{"formula": "yttrium lanthanum chloride (YLaCl₆)", "sg": "P6̄, no. 174", "case": "biaxial ε_∥ = +1%, (0001) plane", "xc": "DFT-r2SCAN", "relative change in the (0001) interplanar spacing [%]": -1.013}
{"formula": "SnGe₇Si₂", "sg": "R3m, no. 160", "case": "biaxial ε_∥ = -2%, (0001) plane", "xc": "DFT-PBE", "relative change in the (0001) interplanar spacing [%]": 0.951}